Crystal	System	Method	Remark	Result
Ga-Zn-O in the amorphous phase (Ga:Zn at. ratio 1:1)	O atom (of a hydroxyl; neighbours Ga at 1.86 Å (which has 4 O), Zn at 1.97 Å (4 O); H at 0.986 Å; 0.99 Å from the defect) at interstitial H (charge +1; as a hydroxyl; nearest metals Ga at 2.4 Å, Zn at 2.4 Å, Ga at 2.7 Å, Ga at 2.7 Å and Zn at 2.9 Å), broadening = 1 eV, energy calibrated to expt. ZnO peak	LAK with a full core hole on r2SCAN geometries	such values missed their lab check; a learned potential made the glass; includes a lasting rearrangement of the glass	oxygen K-edge XAS onset (0.25 Mb cross-section threshold) 534.02 eV; E_centroid (O K-edge XAS, 528–548 eV) 539.65 eV; energy of the 1st of 2 peaks in the oxygen K-edge X-ray absorption spectrum 538.0 eV; O K-edge absorption peak energy (2nd of 2 peaks) 544.1 eV
amorphous Ga-Zn oxide (Ga:Zn = 5:1)	O atom (of those within 4 Å) whose 1s level changes most at an O vacancy (charge +2)	r2SCAN with a full core hole	such values missed their lab check; a learned potential made the glass; some sites include a lasting rearrangement of the glass	mean O K-edge absorption onset over 35 sites (cross-section threshold 0.25 Mb, 1 eV broadening, calibrated to the measured ZnO peak) 532.65 eV; O K-edge XANES onset energy (minimum across 35 sites, 0.25 Mb cross-section criterion, 1 eV broadening, energy scale aligned with the measured ZnO peak) 531.38 eV; O K-edge XANES onset energy (maximum across 35 sites, 0.25 Mb cross-section criterion, 1 eV broadening, energy scale aligned with the measured ZnO peak) 533.57 eV; variability (1 SD) of the O K-edge absorption threshold across 35 sites 0.44 eV; mean E_onset at the O K edge (6 sites bonded to 2 Ga + 1 Zn, threshold 0.25 Mb, broadening 1 eV, calibrated to expt. ZnO peak) 532.57 eV; ⟨E_onset⟩ of the O K edge (mean of 20 sites coordinated to 3 Ga, σ_abs = 0.25 Mb, broadening 1 eV, aligned to exp. ZnO peak) 532.76 eV
In-Zn-O in the amorphous phase (In:Zn at. ratio 2:1)	O atom (neighbours Zn at 1.95 Å (which has 4 O), Zn at 1.99 Å (4 O), In at 2.14 Å (5 O), In at 2.52 Å (6 O); 3.9 Å from the defect) at an O vacancy (charge +2; the missing O was bonded to 4 In; nearest metals In at 2.3 Å, In at 2.4 Å, In at 2.5 Å, In at 2.8 Å and Zn at 3.4 Å), broadening = 1 eV, energy calibrated to expt. ZnO peak	r2SCAN with a full core hole	such values missed their lab check; a learned potential made the glass	oxygen K-edge XAS onset (0.25 Mb cross-section threshold) 531.43 eV; E_centroid (O K-edge XAS, 528–548 eV) 538.40 eV; energy of the 1st of 3 peaks in the oxygen K-edge X-ray absorption spectrum 533.1 eV; O K-edge absorption peak energy (2nd of 3 peaks) 538.2 eV; O K-edge absorption peak energy (3rd of 3 peaks) 543.5 eV
Ga-Zn-O in the amorphous phase (Ga:Zn at. ratio 2:1)	O atom (neighbours Ga at 1.90 Å (which has 4 O), Ga at 1.94 Å (4 O), Zn at 2.00 Å (4 O); 1.95 Å from the defect) at an O vacancy (charge +2; the missing O was bonded to 2 Ga and 1 Zn; nearest metals Zn at 1.8 Å, Ga at 2.1 Å, Ga at 2.6 Å, Zn at 3.0 Å and Ga at 3.3 Å), broadening = 1 eV, energy calibrated to expt. ZnO peak	r2SCAN with a full core hole	such values missed their lab check; a learned potential made the glass	oxygen K-edge XAS onset (0.25 Mb cross-section threshold) 532.48 eV; E_centroid (O K-edge XAS, 528–548 eV) 538.47 eV; energy of the 1st of 2 peaks in the oxygen K-edge X-ray absorption spectrum 534.0 eV; O K-edge absorption peak energy (2nd of 2 peaks) 542.6 eV
In-Ga-O in the amorphous phase (In:Ga at. ratio 1:1)	O atom (neighbours Ga at 1.87 Å (which has 5 O), Ga at 1.91 Å (5 O), In at 2.25 Å (6 O)), no defects, quench #6, broadening = 1 eV, energy calibrated to expt. ZnO peak	r2SCAN with half a core hole	such values missed their lab check; a learned potential made the glass	oxygen K-edge XAS onset (0.25 Mb cross-section threshold) 531.78 eV; E_centroid (O K-edge XAS, 528–548 eV) 539.21 eV; energy of the 1st of 3 peaks in the oxygen K-edge X-ray absorption spectrum 534.5 eV; O K-edge absorption peak energy (2nd of 3 peaks) 538.0 eV; O K-edge absorption peak energy (3rd of 3 peaks) 539.9 eV
amorphous InGaZnO₄ with a low mass density of 4.75 g cm⁻³	O atom (neighbours Ga at 1.84 Å (which has 4 O), Ga at 1.96 Å (4 O), In at 2.08 Å (4 O)), no defects, quench #6, broadening = 1 eV, energy calibrated to expt. ZnO peak	r2SCAN with half a core hole	such values missed their lab check; a learned potential made the glass	oxygen K-edge XAS onset (0.25 Mb cross-section threshold) 532.17 eV; E_centroid (O K-edge XAS, 528–548 eV) 538.91 eV; energy of the 1st of 4 peaks in the oxygen K-edge X-ray absorption spectrum 534.0 eV; O K-edge absorption peak energy (2nd of 4 peaks) 535.9 eV; O K-edge absorption peak energy (3rd of 4 peaks) 537.5 eV; O K-edge XAS peak position (4th of 4 peaks) 546.9 eV
Ga-Zn-O in the amorphous phase (Ga:Zn at. ratio 1:5)	O atom (neighbours Ga at 1.80 Å (which has 4 O), Zn at 1.89 Å (4 O), Zn at 1.90 Å (4 O)), no defects, quench #3, broadening = 1 eV, energy calibrated to expt. ZnO peak	LAK with a full core hole on r2SCAN geometries	such values missed their lab check; a learned potential made the glass	oxygen K-edge XAS onset (0.25 Mb cross-section threshold) 532.32 eV; E_centroid (O K-edge XAS, 528–548 eV) 538.73 eV; energy of the 1st of 2 peaks in the oxygen K-edge X-ray absorption spectrum 535.8 eV; O K-edge absorption peak energy (2nd of 2 peaks) 545.3 eV
amorphous In-Ga-Zn-O (In:Ga:Zn = 1:4:1)	O atom (neighbours Ga at 1.83 Å (which has 4 O), Ga at 1.92 Å (4 O), Ga at 2.15 Å (5 O)), no defects, quench #2, broadening = 1 eV, energy calibrated to expt. ZnO peak	r2SCAN with half a core hole	such values missed their lab check; a learned potential made the glass	oxygen K-edge XAS onset (0.25 Mb cross-section threshold) 532.52 eV; E_centroid (O K-edge XAS, 528–548 eV) 538.84 eV; energy of the 1st of 3 peaks in the oxygen K-edge X-ray absorption spectrum 534.3 eV; O K-edge absorption peak energy (2nd of 3 peaks) 536.9 eV; O K-edge absorption peak energy (3rd of 3 peaks) 539.7 eV